Computed values

compound, space group, case, theory, remark, result
orthorhombic CoTe2, Pnnm, "Ni substituting for Co, 12.5% Ni", LDA, -, electronic density of states near the Fermi level (within about 0.4 eV) 0.748 states/eV per atom; largest atomic spin magnetic moment 0.000 μB
ordered W₀.₅Mo₀.₅Te₂, P-6m2, -, HSE06@PBE, -, theoretical maximum gap around the Fermi energy 1.155 eV; theoretical energy of the lowest unoccupied state relative to the highest occupied state 1.155 eV
zinc blende BP, F-43m, "(110)-oriented surface, film 11.2 angstroms in thickness", AM05, -, E_vac − E_VBM 5.43 eV
CoNiCu2, I-4m2, -, PBEsol, -, electronic density of states near the Fermi level (within about 0.2 eV) 1.245 states/eV per atom; mean Fermi velocity ⟨vF⟩ 2.120 10⁵ m/s; spin polarization near the Fermi level -72.06 %; largest atomic spin magnetic moment 1.518 μB
ordered Sc₀.₅Al₀.₅N, C2/m, "V(N)[0], +1% biaxial strain in the (11-20) plane (cubic {110}), 36-atom supercell, referenced to the pure elements", PET-MAD-S 1.6 (machine-learned potential), -, formation enthalpy 4.46 eV
TaWMo, Fmm2, -, LDA, doubtful: it includes the strain energy of another functional's geometry, enthalpy of formation -0.08 eV/atom
La3ScO6, Amm2, "F substituting for O (next to 5 La, 2 O and 1 Sc), 8.33% F", r2SCAN, -, net spin magnetic moment per cell 1 μB; largest atomic spin magnetic moment 0.161 μB
B₆N₃As₂P, P31m, -, PBE, -, bulk modulus K 191 GPa
La₃Sn, Pm-3m, "(111)-oriented surface, film 11.7 angstroms in thickness", PBE, -, electronic density of states near the Fermi level (within about 0.2 eV) 1.420 states/eV per atom
ordered Cd₀.₅Mg₀.₂₅Zn₀.₂₅S₀.₇₅Te₀.₂₅, Pm, "V(Cd)[0] (next to 3 S and 1 Te), 32-atom supercell, referenced to the pure elements", PBEsol+D3(BJ), doubtful: it includes the strain energy of another functional's geometry, formation enthalpy 3.56 eV
YScPt₂Bi₂, P-4m2, "Sb(Bi) (site 2 of 2), sublattice concentration 1/8", r2SCAN, -, "lattice constant a 4.654 Å; c lattice constant 6.584 Å; ⟨dNN⟩ (dopant site, 4-fold coordination) 2.744 Å; relative change in volume per atom -0.737 %"
ordered GeS₀.₅Se₀.₅, Pmn2₁, "S(Se)[0], biaxial ε∥ = +2.4%, (010) plane in the ordered lattice's basis, cell size 32 atoms, μi at pure-element values", r2SCAN, doubtful: it includes the strain energy of another functional's geometry, formation enthalpy -0.10 eV